Simulation summary

With r2SCAN+rVV10, we obtain for the (110) surface of CsCl-type RhIn (Pm-3m) a surface energy of 1.46 J/m2.

With r²SCAN, we obtain for the (211) surface of AgCd (Pm-3m) (remark: perhaps lowered by a distortion) a surface energy of 0.84 J/m2.

Calculations on a (111)-oriented surface of Mg-Pd-Ga compound MgPd2Ga (Fm-3m, #225) with r²SCAN yield a surface energy of 1.32 J/m2.

Calculations on defect chalcopyrite mercury thiogallate(211) surface with r2SCAN+rVV10 yield a surface energy of 0.69 J/m2.